## one Mg atom on suspended single-layer h-BN with a double vacancy, where it lands
r2SCAN+rVV10 results
remark: this method missed its lab check
distance from the sheet's mid-plane: 0.86 Å

## wurtzite Al0.67Sc0.33N with Ga on 16.7% of the cation sites, (0001) film at -3% biaxial strain, one quasi-random Al24Sc16Ga8N48 cell, uniform polarization reversal through the layered hexagonal structure
r2SCAN+rVV10 results
spontaneous polarization (half the charge switched along c): 130.3 μC/cm²
mean travel of the anions relative to the cations: 1.272 Å
effective charge of an anion over its travel: -2.90 e

## single gas-phase pair of neutral Be and Br atoms, lowest electronic state found, relative to the separate atoms
scalar-relativistic Hartree-Fock results
remark: not checked against measurements
interaction energy (0.1 Å apart): 9753.4 eV
interaction energy (0.125 Å apart): 6758.8 eV
interaction energy (0.15 Å apart): 4885.6 eV
interaction energy (0.2 Å apart): 2790.5 eV
interaction energy (0.25 Å apart): 1757.6 eV
interaction energy (0.3 Å apart): 1197.7 eV

## CsCl-structured RuAl(110) on both sides of 14.3 O atoms per square nanometre, listed from the bottom up, close-packed rows parallel
DFT-PBEsol results
remark: the same calculation in r2SCAN missed its lab check; an idealized interface; the parted faces rebuild; a lower structure may exist
work of separation (at the weakest cut): 1.79 J/m²

## gaseous Lu(NEtMe)3
PBE0-D3(BJ) results
Lu-N distance (centre to ligand): 2.116 Å
intrinsic atomic orbital charge on the central Lu: 1.12 e
Bader charge on the central Lu: 2.04 e

## 3-layer stack of WSi2N4 in AbBcBbA BcCaCcB CbBaBbC stacking, sites lettered from the bottom, anions in capitals
rev-vdW-DF2 with spin-orbit coupling results
remark: not checked against measurements
mean electrostatic potential at layer 2's atoms minus layer 1's (from the bottom): 141.4 mV
mean electrostatic potential at layer 3's atoms minus layer 2's (from the bottom): -0.7 mV

## CNH2 adsorbed on Si-terminated NbSi2(10-12)
rev-vdW-DF2 results
remark: the surface itself rearranges
net Bader charge on the adsorbate: -1.23 e
work function change on adsorption (one adsorbate per 1.53 nm²): -0.42 eV
highest harmonic wavenumber of the adsorbate: 3414 cm-1

## bare Ir(111), C atom (bonded to 3 H and Al, and to Ir of the surface) of intact adsorbed AlMeCl2, coverage 0.98 per nm²
PBEsol ΔSCF on r2SCAN+rVV10 geometries results
remark: its lab check passed, but had no case like this
core-level C 1s binding energy (from the Fermi level, calibrated to one measured line): 283.65 eV

## dissociative ionization of gaseous Lu(OH)3 to Lu(OH)2⁺ + OH + 2e⁻ by electron impact
PBE0-D3(BJ)//ωB97X-D3(BJ) results
remark: not checked against measurements
thermochemical threshold energy at 0 K: 11.04 eV

## hydrogenated amorphous silicon nitride (SiN:H) with 20% H (modelled as Si44N62H26), one HF molecule, at one cell's bottleneck, in a ring of 9 Si and 9 N atoms, centred 1.58 Å from the nearest atom of the undisturbed glass, closest contact H to N 1.40 Å
transition-state theory on r2SCAN+rVV10 results
remark: not checked against measurements; the glass is a bond-switching model; may hold only below about 10^-1 Pa; for the intact gas, which may also react with the glass; uncertain by an order of magnitude or more; a real film may be far more permeable
log10 of the permeability in mol/(m s Pa) (that cell's, dilute gas, 25 °C): -13.9

## a-Al2O3 with a surface OH coverage of 7.2 per nm², MoO2Cl2 adsorbed on a full inhibitor layer of CF3COOH (bound by CF3COOH + OH* → C2O2F3* + H2O; 3.6 per nm²), less one molecule per cell,, 1.11 nm² cell
transition-state theory on r2SCAN+rVV10 results
remark: not checked against measurements; one patch of a glass that a learned potential made; the slab has a lower form; with estimated vibrations
Arrhenius activation energy of molecular desorption (400 °C): 1.19 eV
log10 of the prefactor of molecular desorption in s⁻¹ (400 °C): 18.5
log10 of the rate constant of molecular desorption in s⁻¹ (250 °C): 7.0
log10 of the rate constant of molecular desorption in s⁻¹ (400 °C): 9.6
log10 of the rate constant of molecular desorption in s⁻¹ (550 °C): 11.2

## BH2OC(CH3)(CHC(CH3)(O)) adsorbed on Ru(10-15)
detailed balance with unit sticking on optB88-vdW//rev-vdW-DF2 results
remark: the same calculation in rev-vdW-DF2 missed its lab check on binding energies
log10 of the desorption rate constant in s⁻¹ (200 °C): -12.7
log10 of the desorption rate constant in s⁻¹ (300 °C): -7.1
log10 of the desorption rate constant in s⁻¹ (400 °C): -3.3

## Mo(110), with half a layer of O in threefold hollows (2×1), reaction RuO4 → RuO3* + O*, 1.12 nm² cell
r2SCAN+rVV10 results
remark: other bonds change too
Ru-O distance at the transition state (a bond that the reaction breaks): 2.67 Å
lower bound on the transition state's imaginary frequency: 48 cm-1
zero-point correction to the transition-state energy (relative to the separated reactants): -0.02 eV

## clean (110) surface of tungsten, reaction Ru(EtCp)2 → C14H17Ru* + H* (by C-H scission; Ru(EtCp)2 = bis(ethylcyclopentadienyl)ruthenium) at a full inhibitor layer of 3-hexyne (bound by hexyne → C6H9* + ½ H2; 3.4 per nm²), less one molecule per cell,, 1.48 nm² cell, gas at 10 Pa
transition-state theory on r2SCAN+rVV10 results
remark: not checked against measurements; assumes that the H is carried off; with estimated vibrations
log10 of the net rate per site in s⁻¹, ignoring competing reactions (150 °C): -0.7
log10 of the net rate per site in s⁻¹, ignoring competing reactions (250 °C): -0.9
log10 of the net rate per site in s⁻¹, ignoring competing reactions (350 °C): -1.0

## single gas-phase pair of neutral Ga and Ta atoms, lowest electronic state found, spin-unrestricted
scalar-relativistic r2SCAN results
net number of unpaired spins (1.4 Å apart): 2
net number of unpaired spins (1.5 Å apart): 2
net number of unpaired spins (1.6 Å apart): 2
net number of unpaired spins (1.8 Å apart): 2
net number of unpaired spins (2 Å apart): 4
net number of unpaired spins (2.2 Å apart): 6

## normal-density amorphous SiO2 generated by bond switching, one H2O molecule, at one cell's bottleneck, in a ring of 8 Si and 8 O atoms, centred 2.4 Å from the nearest atom of the undisturbed glass, closest contact H to O 1.85 Å
r2SCAN on r2SCAN+rVV10 geometries results
remark: not checked against measurements; the glass is a bond-switching model
barrier to permeation (highest point of the easiest path through the glass, relative to the free gas): 0.18 eV
barrier to diffusion (highest point of the easiest path through the glass, relative to the lowest site): 0.55 eV

## cubic Rh (No. 225), Ga substituting for Rh at the (111) coherent twin boundary
DFT-r2SCAN results
Bader charge of Ga (on the site nearest the fault plane): 0.67 e
distance from Ga to its nearest atom (on the site nearest the fault plane): 2.686 Å
Bader charge of Ga (far from the fault): 0.68 e
distance from Ga to its nearest atom (far from the fault): 2.68 Å
relaxation volume (far from the fault): 0.2 Å³

## wurtzite Al0.75Sc0.25N doped with 8.33% Ga on the cation sites, (0001) film at -2% biaxial strain, one quasi-random Al32Sc12Ga4N48 cell
r2SCAN+rVV10 results
volume per cation site: 22.13 Å³
c/a ratio: 1.621
mean internal parameter u: 0.3810
mean in-plane stress (positive if tensile): -7.5 GPa

## free-standing (211) slab of antipolar orthorhombic (Pbca) HfO2 with 5 cation layers, indexed on a 10.0 × 5.2 × 5.0 Å cell, at -1.5% biaxial strain, bare
r2SCAN+rVV10 results
remark: not checked against measurements
mean bond length of O bound to 2 cations (at the surface): 1.98 Å
mean Bader charge of O bound to 2 cations (at the surface): -1.25 e
mean bond length of O bound to 3 cations (at the surface): 2.13 Å
mean Bader charge of O bound to 3 cations (at the surface): -1.33 e
mean bond length of O bound to 4 cations (at the surface): 2.16 Å
mean Bader charge of O bound to 4 cations (at the surface): -1.34 e

## the gas-phase ligand exchange AlH(CH3)2 + AlCl3 → AlH(CH3)Cl + Al(CH3)Cl2
r2SCAN-D4//ωB97X-D3(BJ) results
remark: not checked against measurements
reaction enthalpy at 298 K: -30.8 kJ/mol

## the aqueous cleavage of the Si-Si bond of Si(SiH3)(OH)2-SiH3 (a cluster model of silicon) by water (helped by F⁻), 3 further explicit waters, etchant at 1 mol/L, associative path
ωB97M-V/SMD//B3LYP-D4 results
remark: this method missed its lab check
electronic energy of the reactant complex relative to the separated reactants: -54.4 kJ/mol
electronic energy of the first transition state relative to the separated reactants (Si-O forms and H transfer): 9.6 kJ/mol
electronic energy of the first intermediate relative to the separated reactants (adduct): -3.4 kJ/mol
electronic energy of the second transition state relative to the separated reactants (Si-Si breaks): 4.4 kJ/mol
electronic energy of the second intermediate relative to the separated reactants (with the bond broken and a new group on the center): -13.0 kJ/mol
electronic energy of the third transition state relative to the separated reactants (2 H transfers): -2.8 kJ/mol

## polar Pca2₁ phase of Hf0.5Zr0.5O2 with 12.5 cat.% Te, stress-free, one quasi-random Hf14Zr14Te4O64 cell
r2SCAN+rVV10 results
effective coordination number of Te: 4.6
mean bond length of Te: 2.065 Å
effective coordination number of Hf: 6.8
mean bond length of Hf: 2.137 Å
effective coordination number of Zr: 6.7
mean bond length of Zr: 2.149 Å

## amorphous ternary oxide containing indium and gallium in a mole ratio of 1 to 5, O atom (bonded to 1 In and 2 Ga; 3.51 Å from the defect) at an O vacancy (charge +2; the missing O was bonded to 3 Ga; nearest metals Ga at 1.7 Å, Ga at 2.1 Å, Ga at 2.2 Å, Ga at 2.4 Å and Ga at 3.2 Å)
DFT-r2SCAN results
remark: such values missed their lab check; a learned potential made the glass
quadrupole coupling C_Q of ¹⁷O: 5.50 MHz
field-gradient asymmetry η: 0.15

## CO/Co(0001), clean surface, coverage 1.19 per nm², intact
RPBE results
remark: the same calculation in r2SCAN+rVV10 missed its lab check
adsorption energy (negative if bound): -1.26 eV

## ZrO2(-111) (monoclinic phase, bare surface), etch step CH3F(g) → CH3 (on 1 O) + F (on 1 Zr) (CH3F breaking its C-F bond), 1.33 nm² cell
transition-state theory on r2SCAN+rVV10 results
remark: not checked against measurements
log10 of the rate of crossing the barrier in s⁻¹ (from the gas at 1 Torr, per free site, 250 °C): -5.9
log10 of the rate of crossing the barrier in s⁻¹ (from the gas at 1 Torr, per free site, 600 °C): -2.7
log10 of the rate constant of crossing the barrier in s⁻¹ (from the adsorbed state, 25 °C): -12.4
log10 of the rate constant of crossing the barrier in s⁻¹ (from the adsorbed state, 250 °C): -1.9
log10 of the rate constant of crossing the barrier in s⁻¹ (from the adsorbed state, 600 °C): 3.7

## H_i in a-In-Ga-O (In:Ga = 1:2), mean over O sites bonded to 2 In + 2 Ga
DFT-r2SCAN results
remark: a learned potential made the glass; not checked against measurements
energy relative to the average O site (charge +1): 0.13 eV

## ZnInGaO4 (R3m), B on Ga's site, ordered model, neutral
DFT-PBEsol results
remark: its small supercell probably lowers the symmetry
distance from B to O (the nearest O): 1.49 Å
stretching force constant between B and O (the nearest O): 8.2 eV/Å²
distance from B to O (the 2nd to 3rd nearest O): 1.55 Å
stretching force constant between B and O (the 2nd to 3rd nearest O): 2.8 eV/Å²
distance from B to O (the 4th nearest O): 1.55 Å
stretching force constant between B and O (the 4th nearest O): 2.4 eV/Å²

## hydrogenated amorphous silicon carbonitride (SiCN:H) with 39% H (modelled as Si36N22C28H54), reaction Si-N + CH3OH → Si-OCH3 + H-N of one molecule with one Si-N bond, at one 1.76 Å bond picked as typical, with the attacked Si bonded to 4 N, and the leaving N to 1 H and 2 Si at angles of 112° and 113° to the bond
r2SCAN+rVV10 results
remark: the glass is a bond-switching model; the highest of 2 saddles
zero-point correction to the transition-state energy (relative to the free gas and the empty glass): 0.11 eV

## glassy AlF3, reaction Al* + 3 F* + 2 HCOOH(g) → Al vacancy + AlF(HCOO)2(g) + 2 HF(g) at a top Al atom (originally bonded to 5 F), 1.39 nm² cell
ωB97M-V//r2SCAN+rVV10 results
remark: r2SCAN+rVV10 missed its lab check on which materials etch; one site of one small amorphous model
overall reaction energy per atom removed: 3.98 eV

## amorphous WO3 with 4.1 × 10¹⁴ OH/cm² (model of W native oxide), reaction HfCpCl3 → Hf(C5H5)Cl2* + Cl* (HfCpCl3 = trichloro(cyclopentadienyl)hafnium), 1.46 nm² cell, gas at 10 Pa
transition-state theory on HSE06-D3(BJ)//r2SCAN+rVV10 results
remark: r2SCAN+rVV10 missed its lab check on sticking probabilities; one patch of a glass that a learned potential made; the product can fall back, so it assumes a further step that takes 1 s; with estimated vibrations
log10 of the net rate per site in s⁻¹, ignoring competing reactions (150 °C): -15.0
log10 of the net rate per site in s⁻¹, ignoring competing reactions (250 °C): -14.6
log10 of the net rate per site in s⁻¹, ignoring competing reactions (350 °C): -14.8
log10 of the net rate per site in s⁻¹, ignoring competing reactions (450 °C): -15.0

## the gas-phase reaction RhH(PF3)4 → Rh(PF3)4 + H
a collision-limit estimate on PBE0-D3(BJ) with Lindemann falloff results
remark: not checked against measurements
log10 of an upper bound on the rate constant in s⁻¹ (300 °C, in 100 Pa of N2): -10.1

## 4H-SiC, interstitial Fe, 4H polytype, charge -1, spin 1/2, about C1 symmetry, nucleus: C with 4 Si at 1.78 to 1.94 Å and 1 Fe at 2.02 Å, 2.02 Å from the atom with the most spin
r2SCAN on HSE06 geometries results
remark: in a test radical the isotropic part was over 25% off the all-electron value
isotropic ¹³C hyperfine coupling a: -6.64 MHz
axial ¹³C hyperfine coupling b (A∥ = a + 2b): 2.45 MHz